Computed values

According to r2SCAN+rVV10, the reaction Sb(CH3)3(g) → Sb(CH3)2* + CH3* (dissociative adsorption; Sb(CH3)2 goes to the Si rest atom and CH3 to the Si adatom) at an adatom and the nearest rest atom (bare Si and bare Si) on clean (111) surface of silicon in its 2×2 adatom reconstruction (1.54 nm² surface cell) has a new Sb-Si bond length in the product of 2.61 Å and a new C-Si bond length in the product of 1.88 Å.